Calculated properties

Formula  Case  Functional  Remark  Result
pristine (100) surface of TiN  Mo(CO)6 adsorbed on a full inhibitor layer of pyridine (bound by pyridine → C5H4N* + ½ H2; 4.5 per nm²), less one molecule per cell,, 1.78 nm² cell  rev-vdW-DF2//r2SCAN+rVV10  not checked against measurements; its electronic state is in doubt  molecular adsorption energy (negative if bound) -0.43 eV
clean (0001) surface of ruthenium  reaction [C4H10O3P]H* + HfCl4 → [C4H10O3P]HfCl3* + HCl at a full inhibitor layer of butylphosphonic acid (bound by BuPO3H2 → PC4H10O3* + ½ H2; 5.7 per nm²), less one molecule per cell,, 1.57 nm² cell, gas at 10 Pa  transition-state theory on r2SCAN+rVV10  not checked against measurements; a higher saddle may lie on the way; from a constrained structure, not a true saddle; the reference layer relaxed to a lower form; the top may be a constrained point on the way into the layer; with estimated vibrations  lg(r<sub>net</sub> / s⁻¹) per site, competing pathways excluded, T = 150 °C -5.9; lg(r<sub>net</sub> / s⁻¹) per site, competing pathways excluded, T = 250 °C -4.9; lg(r<sub>net</sub> / s⁻¹) per site, competing pathways excluded, T = 350 °C -4.1
bare amorphous HfO<sub>2</sub> surface  reaction Ru(EtCp)2 → Ru(EtCp)* + EtCp* (Ru(EtCp)2 = bis(ethylcyclopentadienyl)ruthenium), 1.19 nm² cell, gas at 10 Pa  transition-state theory on rev-vdW-DF2//r2SCAN+rVV10  this method missed its lab check on sticking probabilities; a lower path may exist; crowded by its periodic images; one patch of a glass that a learned potential made; the product can fall back, so it assumes a further step that takes 1 s  lg(r<sub>net</sub> / s⁻¹) per site, competing pathways excluded, T = 150 °C -15.8; lg(r<sub>net</sub> / s⁻¹) per site, competing pathways excluded, T = 250 °C -12.6; lg(r<sub>net</sub> / s⁻¹) per site, competing pathways excluded, T = 350 °C -11.2; lg(r<sub>net</sub> / s⁻¹) per site, competing pathways excluded, T = 450 °C -11.4
clean (110) surface of tungsten  tetraisopropoxohafnium adsorbed on a full inhibitor layer of aniline (bound by aniline → C6H6N* + ½ H2; 2.7 per nm²), 1.48 nm² cell  optB88-vdW//r2SCAN+rVV10  not checked against measurements  molecular adsorption energy (negative if bound) -1.62 eV
methylated amorphous SiO2 (a model of SiOCH), with 2.8 Si-CH3 and 1.4 OH per nm²  reaction O-[C3H9Si]* + AlH3(NMe3) → O-AlH2(NMe3)* + [C3H9Si]H (AlH3(NMe3) = trihydrido(trimethylamine)aluminium) at a full inhibitor layer of (dimethylamino)trimethylsilane (bound by SiMe3(NMe2) + H* → SiC3H9* + C2H7N; 0.7 per nm²), 1.45 nm² cell  optB88-vdW//r2SCAN+rVV10  not checked against measurements; one patch of a glass that a learned potential made; the slab may have a lower form  ΔE, separated reactants → adsorbed products -1.06 eV; ΔE<sub>r</sub> for non-interacting reactants going to non-interacting products -0.64 eV
clean (111) surface of copper  reaction Al(iBu)3 → Al(iBu)2* + iBu* (Al(iBu)3 = triisobutylaluminium), 1.48 nm² cell, gas at 10 Pa  transition-state theory on r2SCAN+rVV10  this method missed its lab check on sticking probabilities  log10 of the frequency factor for reaction of the adsorbed molecule in s⁻¹ at 250 °C 12.3; log10 k<sub>fwd</sub> (k<sub>fwd</sub> in s⁻¹, adsorbed reactant) at 250 °C 10.4
a-Al<sub>2</sub>O<sub>3</sub> (7.2 OH/nm²)  reaction O-H* + HfCl4 → O-HfCl3* + HCl at a full inhibitor layer of bis(dimethylamino)dimethylsilane (bound by SiMe2(NMe2)2 + H* → SiC4H12N* + C2H7N; 1.8 per nm²), 1.11 nm² cell, gas at 10 Pa  transition-state theory on optB88-vdW//r2SCAN+rVV10  not checked against measurements; a lower path may exist; from a constrained structure, not a true saddle; one patch of a glass that a learned potential made; the separated products may be too high; the slab has a lower form; the top may be a constrained point on the way into the layer; with estimated vibrations  lg(r<sub>net</sub> / s⁻¹) per site, competing pathways excluded, T = 150 °C 1.3
amorphous MoO<sub>3</sub>, OH coverage 4.1 nm⁻² (native MoOx model)  reaction O-H* + Ru(EtCp)2 → O-Ru(EtCp)* + EtCpH (Ru(EtCp)2 = bis(ethylcyclopentadienyl)ruthenium) at a full inhibitor layer of pyridine (bound by pyridine → C5H4N* + H*; 2.0 per nm²), 1.46 nm² cell, gas at 10 Pa  transition-state theory on optB88-vdW//r2SCAN+rVV10  not checked against measurements; a higher saddle may lie on the way; a structure isn't fully relaxed; its electronic state is in doubt; no saddle was found; one patch of a glass that a learned potential made; the products lie above the transition state; with estimated vibrations  lg(r<sub>net</sub> / s⁻¹) per site, competing pathways excluded, T = 150 °C -7.8; lg(r<sub>net</sub> / s⁻¹) per site, competing pathways excluded, T = 250 °C -4.9; lg(r<sub>net</sub> / s⁻¹) per site, competing pathways excluded, T = 350 °C -3.4
bare cubic TaN(100), distorted  reaction [C2H3O2]* + HfCl4 → Cl* + [C2H3O2]HfCl3* at a full inhibitor layer of acetic acid (bound by AcOH → C2H3O2* + ½ H2; 5.2 per nm²), 1.54 nm² cell, gas at 10 Pa  transition-state theory on optB88-vdW//r2SCAN+rVV10  not checked against measurements; its electronic state is in doubt; the ideal slab's distortion is peculiar to this cell; with estimated vibrations  Arrhenius activation energy of the surface reaction starting from the adsorbed state at 250 °C 0.92 eV; log10 k<sub>fwd</sub> (k<sub>fwd</sub> in s⁻¹, adsorbed reactant) at 250 °C 2.8; log10 of the forward rate per site in s⁻¹ at 250 °C, ignoring the reverse reaction -6.4